Y2NiRh3 [No. 166] / r2SCAN / imaginary part of the interband dielectric function at 3 eV: 16 / imaginary part of the interband dielectric function at 5 eV: 8.3
CeCoOs [No. 74] / r2SCAN / imaginary part of the interband dielectric function at 0.5 eV: 79 / imaginary part of the interband dielectric function at 0.75 eV: 69 / imaginary part of the interband dielectric function at 1 eV: 53 / imaginary part of the interband dielectric function at 1.25 eV: 47 / imaginary part of the interband dielectric function at 1.5 eV: 42 / imaginary part of the interband dielectric function at 2 eV: 32